DFT results

intermetallic LiLaMg2(0 0 1) in P4/nmm, same orientation, cut at a different position | DFT (r2SCAN) | work function φ: 3.0 eV